Within DFT-PBE, trigonal Cu5Pb2O6 [P-31m] is found to have a density of states within about 0.4 eV of the Fermi level of 0.572 states/eV per atom.